Computed values

* orthorhombic Ca2NiC4 (Ibam): r2SCAN average QTAIM atomic volume of Ca 12.8 Å3, average QTAIM atomic volume of Ni 12.9 Å3, average QTAIM atomic volume of C 14.9 Å3
* tetragonal Cs4FeSbCl12 (P4/mmm): r2SCAN+U+rVV10 average QTAIM atomic volume of Cs 35.2 Å3, average QTAIM atomic volume of Fe 9.3 Å3, average QTAIM atomic volume of Sb 12.2 Å3, average QTAIM atomic volume of Cl 30.6 Å3
* C14H14Cl2FeN3O3 (P-1): r2SCAN+rVV10 average QTAIM atomic volume of N 12.5 Å3, average QTAIM atomic volume of H 5.9 Å3, average QTAIM atomic volume of Fe 8.7 Å3, average QTAIM atomic volume of C 9.3 Å3, average QTAIM atomic volume of O 15.5 Å3, average QTAIM atomic volume of Cl 34.3 Å3
* orthorhombic CaZnIn2 (Cmcm): r2SCAN average QTAIM atomic volume of Ca 15.3 Å3, average QTAIM atomic volume of Zn 21.0 Å3, average QTAIM atomic volume of In 29.1 Å3